NiAg₆Al (P4/mmm) by EAM (force field) → bulk modulus B 108 GPa